formula, symmetry, theory, result
CuHfSnO5, #36, r2SCAN+rVV10, energy of formation -2.21 eV/atom
Ni2ZrS4, #65, r2SCAN+rVV10, energy of formation -0.94 eV/atom
Mn4ZnGa3, #123, r²SCAN, volume 14.1 Å³/atom
Ga2GeTe4, P1, r2SCAN+rVV10, density 5.38 g/cm³; energy above competing phases 74 meV/atom; cohesive energy 3.10 eV/atom
CuAl2-type FeGe2, -, OFR2, energy of formation -0.02 eV/atom
FeMoO4, #109, HSE06, volume 10.8 Å³/atom
La3Zr5Ta2, #11, r²SCAN, energy of formation 0.04 eV/atom
LuMgTiH7, #6, r2SCAN+rVV10, density 4.97 g/cm³; energy above competing phases 60 meV/atom; cohesive energy 3.25 eV/atom; states at Fermi level 0.09 per eV per atom